Formula, Space group, Functional, Degree of elongation of the equilibrium particle shape, Flatness of the Wulff construction, Largest {hkl} Wulff area fraction [%], ⟨γ⟩_Wulff [J m⁻²], E_form (5 nm NP) [eV/atom], Sphericity Ψ of the equilibrium particle shape
HfGe2O6, C2/c, r2SCAN+rVV10, 1.09, 1.11, 43, 1.04, -2.343, 0.885